A random alloy of MgTe0.889Se0.111 (F-43m) was studied in r²SCAN+rVV10, where its ⟨d_NN(Mg–Te)⟩ equals 2.78 Å and its ⟨d_NN(Mg–Se)⟩ equals 2.61 Å. A gallium-on-silver antisite (Ga_Ag) in AgGaSiS₄ (I-4) was studied in r²SCAN with HSE06 band edges, where its spectral width of the emission at room temperature (h⁺ capture, initial q = 0) equals 0.45 eV. Within HSE06, the (011) surface of La3BiO7 (Cmcm) (ending in O over 2 O, from the bulk band edges) is found to have an E_vac − E_VBM of 6.55 eV. Within r²SCAN with HSE06 band edges, vanadium replacing calcium in Ca₂B₆O₁₁ (P2₁/c) (4e position (0.42, 0.16, 0.64), grown under conditions most conducive to this defect) is found to have a defect formation energy with E_F halfway between the VBM and CBM of 0.93 eV.